Calculated properties

| crystal | symmetry | case | theory | remark | volume of migration, defined as +∂Em/∂p [Å^3] | strain derivative of the migration barrier for biaxial strain in the (001) plane (tensile positive), minimum over orientations [meV/%] | dE_m/dε for in-plane biaxial strain, (001) plane (ε > 0 in tension, max. over orientations) [meV/%] | minimum strain derivative of the migration barrier over orientations, uniaxial stress along [100] (tensile strain positive) [meV/%] | (∂Em/∂ε)_max over orientations, uniaxial stress along [100], tension positive [meV/%] |
|---|---|---|---|---|---|---|---|---|---|
| rock-salt TaC | Fm-3m | W migration by the vacancy mechanism, path: the lowest for long-range travel, on Ta's site, paired with a vacancy of Ta | DFT (r2SCAN) | a rival form or path lies close; not checked against measurements | 8.3 | -450 | -206 | -191 | 16 |